First-principles data

DFT (PBEsol) gives Ca2Zn4Si3Ge [Amm2] (remark: doubtful: it relaxed to a cell whose proportions differ from the given one's by over 8%) a calculated bandgap energy of 0.00 eV.
DFT (r2SCAN) predicts that orthorhombic Ga4BSb5 [Imm2] has a calculated bandgap energy of 0.29 eV.
hybrid DFT (HSE06) predicts that tetragonal In4AlBi5 [I-4] has a calculated bandgap energy of 0.00 eV.
WC gives orthorhombic BaSi3In [Fmm2] a calculated bandgap energy of 0.00 eV.